Calculated properties

When a substitutional Mn impurity at the B site in cubic boron nitride (charge 0, spin 2, about D2d symmetry, nucleus: B with 4 N at 1.50 to 1.58 Å, 2.63 Å from the atom with the most spin, mean of 4 alike) is calculated with r2SCAN on HSE06 geometries (remark: the ground state is unsure; in a test radical the isotropic part was over 25% off the all-electron value), the ¹¹B Fermi contact term A_iso is 2.62 MHz and the b(¹¹B) (A∥ = a + 2b) is 1.23 MHz.